monoclinic tin sesquioxide (P2$_{1}$/c) was studied in HSE06, where its theoretical bandgap equals 2.5 eV.
Within anisotropic Eliashberg theory in PBEsol, cubic ZrCu$_{4}$Ag (F$\bar{4}$3m) is found to have an anisotropic Eliashberg T$_{c}$ of 1.3 K.
Within r²SCAN, the (211) surface of TiVTc2 (Fm-3m) is found to have a surface formation energy of 3.1 J m⁻².
orthorhombic NbSe$_{5}$ (Cmcm) was studied in r²SCAN, where its photon-energy span of the hyperbolic band equals 0.06 eV, its C* value in CIELAB colour space equals 7, its CIELAB lightness equals 67, its a* value equals 1, its CIELAB b* equals 7 and its minimum plasma energy over polarizations equals 0.80 eV.
Within G0W0 from r2SCAN, orthorhombic Ti$_{4}$Re$_{3}$Al (Pmmm) is found to have a G0W0 electron lifetime at 2 eV of 12.1 fs, a G0W0 electron inelastic scattering length at 2 eV of 3.5 nm, a G0W0 electron inelastic scattering length at 5 eV of 0.7 nm, a hot-hole lifetime at 2 eV (G0W0) of 4.4 fs and a hole IMFP at 2 eV (G0W0) of 0.96 nm.
orthorhombic KCeAuS$_{3}$ (Cmcm) was studied in r2SCAN+rVV10, where its E$_{f}$ equals -1.5 eV atom⁻¹.
zinc-blende magnesium telluride was studied in r²SCAN, where its lattice thermal conductivity along the a axis at 300 K from the Boltzmann transport equation with r2SCAN equals 18.13 W/m-K, its BTE-calculated b-direction phonon thermal conductivity κ$_{ph}$ at 300 K in r2SCAN equals 18.13 W/m-K, its lattice contribution to the c-axis thermal conductivity at 300 K from Boltzmann transport theory at the r2SCAN level equals 18.13 W/m-K, its r2SCAN BTE mean free path Λ$_{50}$ at 50% thermal conductivity accumulation at 300 K equals 122.1 nm, its isotopically pure average lattice thermal conductivity at 300 K (r2SCAN, BTE) equals 19.22 W/m-K and its four-phonon contribution to the total scattering rate of heat-carrying phonons at 300 K (BTE, r2SCAN) equals 18.9 %.
Within r²SCAN, the (10$\bar{1}$2) surface of WC-type hafnium monosulfide is found to have a surface formation energy of 1.7 J m⁻².
orthorhombic LaGaOSe$_{2}$ (Pca2$_{1}$) (temperature: 900, bands: hse06, doping: 19) was studied in Boltzmann transport at a constant relaxation time (r2SCAN's bands fitted to HSE06's, with spin-orbit coupling), where its Seebeck coefficient at 900 K and a hole concentration of 10¹⁹ cm⁻³ in the constant relaxation time approximation equals 429 μV K⁻¹, its m*$_{cond}$ (10¹⁹ holes/cm³, 900 K) equals 1.28 m_0, its N$_{v}$*K* (p-type, 10¹⁹ cm⁻³, 900 K) equals 0.6, its power factor S²σ at optimal hole doping at 900 K for a relaxation time of 10 fs equals 19.8 μW/(cm K²), its maximum p-type power factor along the best axis at 900 K (τ = 10 fs) equals 28.6 μW/(cm K²) and its p-type power factor anisotropy at 900 K (best-axis peak over worst-axis value at the same doping) equals 7.8.
Within r²SCAN, tetragonal NaPd$_{2}$In$_{4}$ (P4/mmm) is found to have a G of 33 GPa and a modulus of elasticity in tension of 87 GPa.
Within r2SCAN+rVV10, rhombohedral magnesium thiogallate (R$\bar{3}$m) is found to have a theoretical density of 3.36 g cm⁻³, a signed distance to the hull of all other phases (positive above) of 10 meV per atom and a cohesive energy of 3.96 eV atom⁻¹.
orthorhombic Ca$_{2}$TmNbO$_{6}$ (Imm2) was studied in HSE06 (remark: 4f levels left out), where its theoretical bandgap equals 4.6 eV.
Within HSE06, orthorhombic CaGaON (Pca2$_{1}$) is found to have a theoretical smallest valence-to-conduction band separation at the same k-point of 3.10 eV, a theoretical band gap in the presence of spin-orbit coupling of 3.10 eV, a theoretical density of 4.15 g cm⁻³ and a signed distance to the hull of all other phases (positive above) of 168 meV per atom.
TlMo3S3 (P63/m) was studied in r2SCAN+rVV10, where its mean atomic volume equals 21 Å³ per atom.
Within r²SCAN, the (10-1) surface of BaIn2P2 (P21/m) is found to have a surface formation energy of 0.6 J m⁻².
Within r²SCAN, tetragonal Sc$_{2}$HfN$_{3}$ (I4/mmm) is found to have a proportion of the positive part of the thermal expansion coefficient α at 300 K cancelled by phonons with Grüneisen parameter γ < 0, from the r2SCAN functional of 0.00 %, an α$_{V}$/3 at 300 K (r2SCAN, full QHA) of 6.8 ×10⁻⁶ K⁻¹ and a mean (∂P/∂T)_V (300–1000 K, r2SCAN) of 5.54 MPa/K.
Within PBEsol, MgAl2Te4 (I-4) (temperature: 300) is found to have a lattice thermal conductivity κ$_{l}$ parallel to c at T = 300 K from Boltzmann transport calculations with the PBEsol functional of 3.96 W/m-K.
Within PBEsol, rhombohedral TiVC$_{2}$ (R$\bar{3}$m) is found to have a theoretical bandgap of 0.0 eV.
orthorhombic TiGeO$_{4}$ (Cmmm) was studied in r2SCAN, under hydrostatic pressure, where its bulk modulus from hydrostatic compression equals 236 GPa.
monoclinic Hg$_{2}$Cd$_{2}$ZnSe$_{5}$ (C2) was studied in HSEsol, where its theoretical smallest valence-to-conduction band separation at the same k-point equals 0.84 eV, its theoretical band gap in the presence of spin-orbit coupling equals 0.72 eV, its theoretical density equals 6.72 g cm⁻³ and its signed distance to the hull of all other phases (positive above) equals 6 meV per atom.
Within r²SCAN, Ni6Ge2B (P-62m) is found to have a G of 75 GPa and a modulus of elasticity in tension of 201 GPa.
Within r²SCAN, monoclinic Sc$_{5}$AsTe$_{5}$ (C2/m) is found to have a bulk modulus K of 59 GPa.
Within r²SCAN, the (101) surface of monoclinic Mn$_{2}$FeAl$_{3}$ (C2/m) is found to have a surface formation energy of 1.8 J m⁻².
Within PBEsol, triclinic Ca$_{4}$ReN$_{4}$ (P$\bar{1}$) is found to have an E$_{f}$ of -0.9 eV atom⁻¹.
Within G0W0 from r2SCAN, Sc2Ti2O7 (C2/m) is found to have an electron energy at the onset of rapid impact ionization from G0W0 of 8.84 eV, a theoretical E$_{g}$ (G0W0, as used in the ionization rates) of 5.97 eV, an onset of fast hole impact ionization (II) in one-shot GW of 16.5 eV and a hot-electron lifetime 15 eV above the conduction band edge (G0W0) of 0.71 fs.
Within Meep, on r2SCAN with the gap of HSE06, cubic polonium dioxide (Fm$\bar{3}$m) is found to have an ER of the wire-grid polarizer (WGP) at 193 nm of 32.2 dB and a transmittance of the wire-grid polariser at a wavelength of 193 nm of 23 %.
Within PBEsol, orthorhombic KGaSb$_{4}$ (Pnma) (temperature: 300) is found to have a maximum directional κ$_{lat}$ at T = 300 K from the phonon BTE with PBEsol force constants of 1.93 W/m-K, an orientation-averaged κ$_{ph}$ at 300 K with all elements monoisotopic, from PBEsol Boltzmann transport of 0.96 W/m-K, a four-phonon scattering fraction for heat-carrying phonons at 300 K (BTE, PBEsol) of 15.0 %, a MFP above which phonons contribute half of κ$_{L}$ at 300 K from the Boltzmann transport equation with PBEsol of 10.4 nm, an a-axis lattice thermal conductivity at 300 K (BTE, PBEsol) of 0.48 W/m-K and a lattice thermal conductivity along the b axis at 300 K from the Boltzmann transport equation with PBEsol of 1.93 W/m-K.
Ag2ZnSnTe4 (I-4) was studied in strained cells' levels (r2SCAN, without spin-orbit coupling), where its hole deformation potential equals 3.0 eV.
α-Bi$_{2}$O$_{2}$(SeO$_{3}$) was studied in r²SCAN, where its theoretical density equals 7.40 g cm⁻³, its signed distance to the hull of all other phases (positive above) equals -52 meV per atom and its cohesive energy equals 3.86 eV atom⁻¹.
rhombohedral RbScTe$_{2}$ (R$\bar{3}$m) was studied in HSE06, where its net magnetization equals 0.0 μB/atom.
trigonal BaMg$_{2}$P$_{2}$ (P$\bar{3}$m1) (temperature: 300) was studied in Boltzmann equation in PBEsol, where its average lattice thermal conductivity at 300 K from the Boltzmann transport equation (PBEsol) equals 5.76 W/m-K, its smallest eigenvalue of κ$_{lat}$ (PBEsol, phonon BTE, T = 300 K) equals 4.85 W/m-K, its κ$_{L}$,max/κ$_{L}$,min at 300 K from the PBEsol phonon BTE equals 1.28, its mean frequency-normalised phonon broadening at 300 K from Boltzmann transport with the PBEsol functional equals 1.34 % and its κ$_{C}$/(κ$_{P}$ + κ$_{C}$) at T = 300 K (PBEsol phonon BTE) equals 1.39 %.
monoclinic RbNaTiO$_{3}$ (C2/c) was studied in HSE06, of the electrons alone, at long wavelengths, where its double refraction equals 0.192 and its real part of the refractive index equals 1.741.